Within RPBE//rev-vdW-DF2, the reaction (CH3)2NNH2* → N(CH3)2* + NH2* on Ru(0001) precovered with 1.3 dmpd per nm² (1.59 nm² cell, dmpd: 2,4-dimethylpentadienyl) (remark: any barrier to entering the layer is left out) is found to have a transition-state energy relative to the gas-phase reactant of 0.33 eV.
the reaction Ir(MeCp)(cod)* → Ir(cyclo[CCH2CH2CHCHCH2CH2CH])(MeCp)* + H* on Ir(211) precovered with 7.7 NH per nm² (1.82 nm² cell, cod: 1,5-cyclooctadiene) was studied in rev-vdW-DF2 (remark: this method missed its lab check on clean surfaces' barriers; any barrier to entering the layer is left out; DFT didn't follow the whole path), where its transition-state energy relative to the gas-phase reactant equals -0.13 eV.
the reaction Rh(acac)(cod)* → Rh(CH3C(O)CHC(CH2)O)(cod)* + H* on Rh(111) precovered with 5.1 O per nm² (1.57 nm² cell, acac: acetylacetonate, cod: 1,5-cyclooctadiene) was studied in RPBE//rev-vdW-DF2 (remark: any barrier to entering the layer is left out), where its transition-state energy relative to the gas-phase reactant equals 2.11 eV.
the surface reaction (CH3)2NNH2(ads) → N(CH3)2(ads) + NH2(ads) on PF3-covered Mo(110) (3.6 PF3 per nm²) (supercell area of 1.12 nm²) was studied in rev-vdW-DF2 (remark: this method missed its lab check on clean surfaces' barriers; any barrier to entering the layer is left out), where its transition-state energy relative to the gas-phase reactant equals -1.78 eV.